Task: estimate the r2SCAN+rVV10 result for Ce3 K3 Pu1 S8 (R-3m, no. 166).
Answer: avg. Bader charge (K) 0.82 e, avg. Bader charge (Ce) 1.93 e, avg. Bader charge (Pu) 1.89 e and avg. Bader charge (S) -1.27 e

Task: estimate the r2SCAN result for FeB-type LaSi.
Answer: avg. Bader charge (La) 1.21 e and avg. Bader charge (Si) -1.21 e